Computed values

r²SCAN+rVV10 gives Cu2HfRuS5 (P1) (no spin) a volume of 17.6 Å³/atom.

r²SCAN+U+rVV10 gives FeRhO₂(SO₄) (P-1, No. 2) a volume of 10.7 Å³/atom.

r2SCAN meta-GGA predicts that La₂Cr₂B₃ (P-42m, No. 111) has a volume of 18.6 Å³/atom.

r²SCAN+U gives SrNiHf₂O₆ (P2₁/m, No. 11) a volume of 12.9 Å³/atom.